[DFT (PBEsol)] Zr₄TaC₅(110) slab (#139), 9.2 Å film: density of states within about 0.2 eV of the Fermi level = 0.200 states/eV per atom
[DFT-LDA] SbI₃, ultrathin sheet: ionization energy = 6.05 eV